Compound, Functional, Remark, Energy barrier for the surface reaction from the adsorbed initial state [eV]
dissociation step *Mo(C₂H₄)F₄ → *MoF₄ + *C₂H₄ on the (110) facet of Mo, optB88-vdW//rev-vdW-DF2, the same calculation in rev-vdW-DF2 missed its lab check; the saddle has no imaginary mode on a rigid slab, 0.70